DFT results

PBEsol gives Cs2SnSe3 in C2/m (remark: doubtful) a harmonic mean of the directional hole effective masses of 1.414 m0.

PBE gives HfVO4 in I41md a theoretical density of 7.119 g/cm³, an average nearest-neighbor distance of 1.951 Å, a cell length a of 6.682 Å, a cell length c of 6.131 Å and an average nearest-neighbor distance at the 6-coordinate V site of 1.963 Å.

r2SCAN gives WSiC2 in Cm (-0.5% uniaxial strain along [100]) (remark: doubtful: the average over energy may be far from the value at the Fermi level itself, and can even change the other way) a density of states within about 0.4 eV of the Fermi energy of 0.323 states/eV per atom.

PBE gives TlSe-type TlInTe2 in I4/mcm (remark: doubtful: so small a gap may close between the k-points) a calculated E_g of 0.05 eV. As measured, TlInTe2 (I4/mcm) has a band gap of 0.86 eV (indirect).

PBE predicts that TiNbAlC in P-6m2 (+0.5% biaxial strain in the (0001) plane) has a calculated E_g of 0.00 eV.

TPSS gives Cs2SnI6 double perovskite (remark: doubtful) a harmonic mean of the directional hole effective masses of 1.017 m0.

LDA gives GeSiCSn in R3m a ΔH_f of 0.46 eV/atom.

MACE-MPA-0 (machine-learned potential) gives InGa5P5Sb in P3m1 a lowest q = 0 optical phonon frequency ν_opt (minus sign if imaginary) of 36.64 1/cm.